First-principles data

second transition state in the aqueous cleavage of the Si-O bond of Si(OH)3-OC2H5 (a cluster model of deposited SiO2) by water, 3 further explicit waters, in pure water, associative path; at this point: 2 H transfers by B3LYP-D4/C-PCM -> Si-O distance (bond to the leaving group) 1.744 Å, magnitude of the imaginary frequency 687 cm-1